Simulation summary

r²SCAN+D3(BJ) run on orthorhombic NbW2MoS8 (space group Pmm2), As-on-S substitution (next to 2 Mo and 1 W), 1 out of 32 finished: ΔE_sub = 2.07 eV
HSEsol run on trigonal InGa3Se2S2 (space group P3m1), neutral vacancy on the Se sublattice (site 2 of 2), supercell of 32 atoms finished: theoretical largest energy gap near the Fermi level = 0.869 eV, theoretical E_LUMO − E_HOMO = 0.869 eV
GGA-PBE run on trigonal NbWSe2Te2 (space group P3m1), In-on-W substitution, 1 out of 4 finished: density of electronic states g(E) within roughly 0.4 eV on either side of the Fermi level = 0.682 states/eV per atom
PBE+D3(BJ) run on hexagonal WS2 (tungsten(IV) sulfide) (space group P63/mmc), Cl-on-S substitution, 1 out of 16 finished: lattice parameter a = 3.148 angstrom, c-axis lattice parameter = 12.15 angstrom, average distance from the dopant site to its 3 nearest neighbors = 2.516 angstrom, atomic volume change ΔΩ/Ω0 = -0.170 %
revPBE run on zincblende copper monoxide, N-on-O substitution, 6.25% N-doped finished: density of electronic states g(E) within roughly 0.4 eV on either side of the Fermi level = 1.008 states/eV per atom
GGA-PBEsol run on RuNiAl3 (space group I4mm), (110) surface, 6.5 Å film finished: theoretical band gap = 0.00 eV
PET-OMat-S (machine-learned potential) run on AlBN2, Ge-on-B substitution in a sheet, 1 out of 8 finished: ΔE_sub = 2.50 eV
GGA-PBEsol run on orthorhombic SiO2 (silicon(IV) oxide) (space group Ima2), N-on-O substitution (site 3 of 3), 12.5% N-doped finished: total spin moment per cell = 1 Bohr magnetons, largest single-site spin moment (m_max) = 0.527 Bohr magnetons